r²SCAN+rVV10 gives PdRuSbTe<sub>3</sub> [Pca2<sub>1</sub>] a formation energy of -0.38 eV/atom.
r²SCAN+rVV10 gives the (011) surface plane of O<sub>4</sub>TiV [P2<sub>1</sub>/m] an E<sub>surf</sub> of 0.81 J/m².
DFT-r2SCAN predicts that Ni<sub>3</sub>SbSn<sub>2</sub> [P6/mmm] has a net magnetization of 0.00 μ_B/atom.
DFT-PBEsol predicts that B-tantala has a net magnetization of 0.00 μ_B/atom.